Calculated properties

Q: What does our DFT code (r2SCAN) give for ZnO grown in a hydrogen ambient (10^−0.5 bar, 400 °C, anion share 0.9) with Li at a doping level of 10^18.3 cm⁻³ and given a post-growth anneal at 400 °C (remark: hydrogen from H2 or its compound with the anion, whichever gives it the lower chemical potential)?
A: The Fermi energy εF at a temperature of 300 K is 0.164 eV, the log10 concentration at the solubility limit (at./cm³) is 19.22 and the supersaturation expressed as a chemical potential difference is -0.189 eV.

Task: estimate the VASP (PBEsol) result for GeO2 grown in a hydrogen ambient (10^0 bar, 950 °C, anion share 1) with Al at a doping level of 10^15 cm⁻³ and given a post-growth anneal at 950 °C (remark: hydrogen from H2 or its compound with the anion, whichever gives it the lower chemical potential).
Answer: Fermi energy εF at a temperature of 300 K 0.275 eV, acceptor level above the valence band maximum 0.112 eV and supersaturation expressed as a chemical potential difference -2.15 eV